compound	case	functional	remark	result
c-BAs	interstitial P, q = +1	r²SCAN	-	minimum phosphorus–boron separation r_min 1.78 angstrom; spring constant for stretching between phosphorus and the closest boron atom 23.0 eV/Å²; P–As interatomic distance (2 closest As neighbours) 2.21 angstrom; radial force constant kr between P and each of its 2 nearest As neighbours 12.0 eV/Å²; d(P–B) for the 2nd–3rd nearest B atoms 2.61 angstrom; radial force constant kr between P and each of the 2nd to 3rd closest neighbouring B atoms 1.7 eV/Å²
gas-phase ligand-exchange reaction SiH3I + BH3 → SiH4 + BH2I	-	r2SCAN-D4//ωB97X-D3(BJ)	not checked against measurements	enthalpy change of the reaction at 298 K -2.7 kJ mol⁻¹